According to PBEsol, Ge4Hf2Ti3 in P21/c has a volume of 16.4 Å3/atom.